As dangling bond (backed by two Ga and one As) with added NH2 near the interface of Al2O3 on As-terminated GaAs(001), site in GaAs, distance to interface 2 = 1.2 Å, lower (001) face with As termination, next to Al2O3 by DFT (r2SCAN) (remark: one site in one model; the passivant also bonds to other atoms; this method missed its lab check) -> N–H interatomic distance, q = 0 1.020 Å, harmonic N–H stretching wavenumber in charge state 0 3387 1/cm, anharmonically corrected N-H stretching frequency, q = 0 3212 1/cm, N-D stretch frequency in the harmonic approximation, charge state 0 2475 1/cm, anharmonic N–D stretching-mode wavenumber (q = 0) 2381 1/cm